{"compound": "ZrNb3Mn4Si4(001) surface", "space_group": "Pm", "method": "r²SCAN", "surface energy σ [J m⁻²]": 2.49}
{"compound": "rock-salt ThN", "space_group": "Fm-3m", "method": "DFT-LDA", "density [g/cm3]": 12.33, "E_compound − E_competing phases [meV/atom]": -130, "DOS(EF) [per eV per atom]": 0.51, "experiment": "density = 11.909 g/cm³ (NaCl-type, 298 K, X-ray density)"}
{"compound": "AlWO5", "space_group": "P-1", "method": "HSE06+D3", "calculated band gap [eV]": 4.12}
{"compound": "Ge2SeS(301) surface", "space_group": "P21/m", "method": "r2SCAN+rVV10", "surface energy σ [J m⁻²]": 0.33}
{"compound": "InGaSnO5", "space_group": "P2/m", "method": "r²SCAN", "G [GPa]": 65, "Young's modulus [GPa]": 170}
{"compound": "Pd2Sn2S15", "space_group": "P1", "method": "r2SCAN+rVV10", "density [g/cm3]": 3.42, "E_compound − E_competing phases [meV/atom]": 35, "atomisation energy per atom [eV atom⁻¹]": 3.50}
{"compound": "LaSi3As5", "space_group": "P21", "method": "r2SCAN+rVV10", "volume [Å³ per atom]": 23.1}
{"compound": "Na2LaSe", "space_group": "P4/nmm", "method": "GGA-PBEsol", "volume [Å³ per atom]": 33.2}
{"compound": "VCo3", "space_group": "Pm-3m", "system": "double counting: fixed, bands: r2scan, kelvin: 600", "method": "r2SCAN+DMFT at 600 K with a fixed double counting, paramagnetic", "DMFT gap in the paramagnetic phase [eV]": 0.0, "m*/m_band (DMFT)": 1.40, "DMFT electronic specific heat coefficient per formula unit [mJ/(mol K²)]": 8.6, "long-time local moment from DMFT [μB]": 0.20, "maximum root-mean-square z component of the instantaneous local moment in DMFT [μB]": 1.81}
{"compound": "PdCrSe3", "space_group": "P21/m", "method": "r2SCAN+rVV10", "volume [Å³ per atom]": 19.8}
{"compound": "HfTiMn3SiH3", "space_group": "P63mc", "method": "GGA-PBEsol", "bulk elastic modulus [GPa]": 185}
{"compound": "Hf4CrGa3N", "space_group": "P-31m", "method": "r²SCAN", "magnetic moment per atom [μB/atom]": 0.00}